Simulation summary

| formula | system | method | remark | adsorption energy (negative if bound) [eV] | change in adsorption energy from the clean surface (positive if weaker) [eV] |
|---|---|---|---|---|---|
| H2O on Ru(0001) with 6.9 preadsorbed Cl atoms per nm² | 1.02 nm² cell | rev-vdW-DF2 | this method missed its lab check on clean surfaces | -0.73 | -0.12 |